DFT results

## (101)-oriented alpha-cristobalite SiO₂ with a silanol number of 4.9 OH/nm2 (all single silanols), reaction Mg-O-H* + TiCl4 → Mg-O-TiCl3* + HCl (next cycle's ligand exchange; following O-H* + MgCp2 → O-Mg(C5H5)* + CpH and then O-Mg(C5H5)* + H2O → O-Mg(OH)* + CpH; the grafted Mg is bonded to two O and one OH of the surface), simulation cell of area 1.63 nm²
HSE06-D3(BJ)//r2SCAN+rVV10 results
remark: r2SCAN+rVV10 missed its lab check on barriers; other bonds change too; the reference surface relaxed to a lower form; the starting fragment isn't quite the equation's
transition-state energy above the adsorbed reactants: 0.78 eV
overall barrier height including desorption, max(Ej − Ei) over all states i and later states j: 0.83 eV